A Ga atom (bonded to 4 O at 1.83 to 1.90 Å) in amorphous In-Ga-Zn oxide (In:Ga:Zn = 3:2:1) (defect-free, quenched sample 3) was studied in HSE06 on r2SCAN geometries (remark: such values missed their lab check; a learned potential made the glass), where its quadrupole coupling C_Q of ⁷¹Ga equals -18.4 MHz.

Within r2SCAN+rVV10, the reaction N-H* + Ti(OiPr)4 → N-Ti(OiPr)3* + iPrOH (first ligand exchange) on NH-terminated TiN(111) with NH at every N site of the next layer (lateral cell area of 0.93 nm²) (remark: crowded by its periodic images) is found to have a zero-point correction to the activation barrier (from the adsorbed state) of -0.13 eV and a zero-point correction to the transition-state energy (relative to the separated reactants) of -0.10 eV.

Within DFT (r2SCAN), interstitial chromium (Cr_i) in wurtzite aluminum nitride (charge state +3, 3 unpaired electrons) is found to have a distance from Cr to Al (the 2 nearest Al) of 2.33 Å, a stretching force constant between Cr and Al (the 2 nearest Al) of 10.6 eV/Å², a distance from Cr to N (the 6th nearest N) of 2.36 Å, a stretching force constant between Cr and N (the 6th nearest N) of -1.4 eV/Å², a distance from Cr to Al (the 3rd nearest Al) of 2.42 Å and a stretching force constant between Cr and Al (the 3rd nearest Al) of 8.2 eV/Å².

Hf substituting for Zr in amorphous Ru50Zr50 (average over sites) was studied in PBEsol on r2SCAN geometries (remark: not checked against measurements; a learned potential made the glass; only 1 site gave a value), where its substitution energy (against bulk Hf and bulk Zr) equals -0.05 eV.

The band of the bend of GeH bonded to three Si (2 modes per cell) at the reacting site after the step O-H* + HfCl4 → O-HfCl3* + HCl on Si0.5Ge0.5(100), with OH on each dimer's Si and H on its Ge, on alternate sides of the row (1.2 nm² cell) was studied in rev-vdW-DF2 (remark: one random arrangement of the alloy; the product may have lower forms), where its harmonic wavenumber (intensity-weighted mean) equals 533 cm-1.

Within r2SCAN molecular dynamics, one impact of a neutral 50 eV Ar atom on Cl-terminated Si(100)-(2×1) (one Cl per dimer atom) (incident at 55° from the normal, on a line that passes 0.91 Å from Cl 1.9 Å above the top and 1.65 Å from Si 1.2 Å below the top, slab at 0 K, depths below the host's highest atom, negative above it) (remark: one trajectory, not a mean) is found to have a gain in potential energy (at 344.4 fs) of 19.81 eV, a gain in potential energy (at 386.4 fs) of 16.70 eV and a gain in potential energy (at 596.4 fs) of 16.25 eV.

Within r2SCAN-D4//ωB97X-D3(BJ), the gas-phase dissociative ionization e⁻ + MoO2Cl2(thf) → MoO2Cl(thf) + Cl⁺ + 2 e⁻ (thf: tetrahydrofuran) (remark: not checked against measurements) is found to have a thermochemical threshold energy at 0 K of 16.65 eV.

Within optB86b-vdW on r2SCAN geometries, interstitial aluminum (Al_i) in Ni2Si (dinickel silicide) (space group Pnma) (remark: not checked against measurements; it pushes an atom of Si off its site) is found to have a solution energy (against bulk Al) of 2.89 eV.

an O vacancy near where Al2O3 meets the cation-terminated (001) face of In0.5Ga0.5As (0.1 Å into In0.5Ga0.5As from interface 1 (cation-terminated top (001) face of In0.5Ga0.5As, in contact with Al2O3)) was studied in DFT (r2SCAN) (remark: one site in one model; shallow levels aren't counted), where its stable charge across the gap of In0.5Ga0.5As equals 0.00 e.

Within r2SCAN+rVV10, pyridine adsorbed on bare Ag(111) (coverage 0.87 per nm², intact) is found to have a net Bader charge on the adsorbate of 0.05 e and a work function change on adsorption of -1.20 eV.

Within binary-encounter-Bethe (BEB) theory on G0W0 levels//ωB97X-D3(BJ), gaseous BMe2Cl (name: chlorodimethylborane) (remark: this method missed its lab check) is found to have a peak total electron-impact ionization cross section of 11.6 Å².

the reaction Si2Cl6* → 2 SiCl3* on Sc/Si-terminated ScSi(010) (axes c < a < b) was studied in rev-vdW-DF2 (remark: not checked against measurements), where its reaction energy (each species adsorbed separately) equals -0.89 eV.

Within HSE06 ΔSCF on r2SCAN+rVV10 geometries, an O atom (in CHO2; bonded to C, and to Zn of the surface) of reacted HCOOH (split into CHO2 (on Zn) and H (on O)) on hydroxylated wurtzite ZnO(10-10), with 3.0 terminal OH, 3.0 bridging OH and 3.0 H2O per nm² of surface (adsorption density 0.75 nm⁻²) (remark: not checked against measurements; other products may be lower) is found to have a core-level O 1s binding-energy shift (relative to O bonded to C in gaseous HCOOH) of -2.34 eV.

Within PBEsol on r2SCAN geometries, vacancy-mediated migration of iron in NbSi2 (niobium disilicide) (space group P6_222) (Nb-substitutional, in a pair with V_Nb, rich limits at Δμi = 0 or zero vacancy formation energy, whichever is reached first, without other compounds) (remark: the same calculation in r2SCAN missed its lab check; an upper bound; diffusion in real samples may be far faster) is found to have an activation energy of diffusion with equilibrium vacancies (Nb-rich) of 8.43 eV and an activation energy of diffusion with equilibrium vacancies (Si-rich) of 6.45 eV.

the reaction H2* + Cl* → HCl* + H* on Al/Co-terminated CoAl(110) precovered with 7.7 Cl per nm² (lateral cell area: 0.91 nm²) was studied in harmonic transition-state theory on rev-vdW-DF2 (remark: this method missed its lab check on clean surfaces' barriers; it may split as it lands; DFT didn't follow the whole path), where its log10 of the forward rate constant in s⁻¹ (200 °C, per site at unit coverages) equals 0.4, its log10 of the forward rate constant in s⁻¹ (300 °C, per site at unit coverages) equals 2.1 and its log10 of the forward rate constant in s⁻¹ (400 °C, per site at unit coverages) equals 3.2.

Within rev-vdW-DF2, Hf(N(CH3)2)Cp(NH) adsorbed on Hf/N-terminated HfN(100) is found to have a longest C-C bond length within the adsorbate of 1.43 Å.

the gas-phase reaction Ir(Me-amd)(CO) + SiH2Cl2 → Ir(Me-amd)(SiH2Cl)Cl(CO) (Me-amd: N,N'-dimethylacetamidinate) was studied in ωB97X-D3(BJ), where its reaction entropy at 298 K and 1 bar equals -185.4 J/(mol K) and its zero-point contribution to the reaction enthalpy equals 4.2 kJ/mol.

Within r2SCAN with a full core hole, an O atom (neighbours Zn at 1.93 Å (which has 4 O), Zn at 2.01 Å (3 O), Ga at 2.02 Å (4 O), Zn at 2.02 Å (4 O); 2.64 Å from the defect) at an O vacancy (charge 0; the missing O was bonded to 2 In, 1 Ga and 1 Zn; nearest metals In at 1.7 Å, Zn at 1.9 Å, Ga at 2.1 Å, In at 2.7 Å and Zn at 3.7 Å) in amorphous In-Ga-Zn-O (In:Ga:Zn = 2:1:3) (spectrum broadened by 1 eV, photon energies calibrated using the experimental ZnO peak) (remark: not checked against measurements; a learned potential made the glass) is found to have a peak cross-section of the O K-edge absorption (1st of 2 peaks) of 0.92 Mb and a peak cross-section of the O K-edge absorption (2nd of 2 peaks) of 0.66 Mb.

Within DD-r2SCAN, carbon replacing silicon (C_Si) in β-silicon nitride (M_tot = 0 μ_B at q = -2, M_tot = 1 μ_B at q = -3) (remark: one charge is never the lowest (negative U); one vibration describes it poorly; from an extrapolated curve; such values missed their lab check) is found to have a Huang Rhys factor (charge -3, from the geometry of charge -2) of 57.

The reaction O(surface) + Br2(g) → 2 Br(surface) + 1/2 O2(g) on m-HfO2(-111), clean before modification, with 6.9 O nm⁻² converted to 2 Br each (A = 1.31 nm² per surface cell) was studied in r2SCAN+rVV10 (remark: not checked against measurements; a rebuilt layer, which a real surface needn't reach), where its mean reaction energy (from zero up to this coverage) equals 0.74 eV.

A Zn atom (bonded to 4 O; 3.24 Å from the defect) at interstitial H (charge -1; as a hydroxyl; nearest metals Zn at 2.4 Å, Zn at 2.4 Å, Zn at 2.5 Å, Zn at 2.6 Å and Ga at 2.7 Å) in amorphous Ga-Zn-O with Ga:Zn = 1:1 was studied in DFT (r2SCAN) (remark: not checked against measurements; a learned potential made the glass; metals trap two of the electrons; includes a lasting rearrangement of the glass; without the cell's charged background, about 0.2 eV higher per unit of positive charge; with the core hole its sign may differ), where its initial-state Zn 1s binding-energy shift (relative to its element's mean in the defect-free film) equals 0.33 eV and its initial-state Zn 1s binding-energy shift (relative to the same atom without the defect) equals 0.20 eV.

A complex of a missing arsenic atom and interstitial hydrogen (v_As–H_i) in zinc-blende gallium(III) arsenide (+2 charge state, C_3v configuration) was studied in DFT (r2SCAN), where its bond length H-Ga (at the defect, 64-site cell, one k-point) equals 1.611 Å and its net spin moment equals 0 μB.

the transition state (TS) of the gas-phase silylation Hf(N(CH3)2)4 + SiH2Cl2 → Hf(N(CH3)2)3(SiHCl2) + HN(CH3)2 (step 1 of the 2-step singlet mechanism) was studied in ωB97X-D3(BJ), where its magnitude of the imaginary frequency equals 1042 cm-1 and its total Hirshfeld charge on the first reactant's atoms equals 0.33 e.

Within optB88-vdW//rev-vdW-DF2, Si2H6(ads) → SiH3SiH2(ads) + H(ads) on Mo3Si(110) (Si termination, F precoverage 17.7 nm⁻²) (lateral cell area: 1.35 nm²) (remark: the same calculation in rev-vdW-DF2 missed its lab check on clean surfaces' barriers; the surface itself rearranges; the layer rearranges into a higher form than its reference, and a lower one may exist; it binds differently on the clean surface) is found to have an energy of the transition state less that on the clean surface, both relative to the gas of 3.35 eV.